First-principles data

## a shorted capacitor of polar (Pca21) ZrO2 (001) on Ti-ended TiN(111) and under Mo(110), 8 cation planes thick, rock-salt TiN and bcc Mo strained to fit the film, abrupt single-domain model, polarization counted from cubic fluorite, at the bottom electrode
r2SCAN+rVV10 results
remark: this method missed its lab check; a band edge is near the Fermi level in r2SCAN+rVV10, so carriers may spill into the film; includes any change in the interface's bonding
effective screening length: 0.059 Å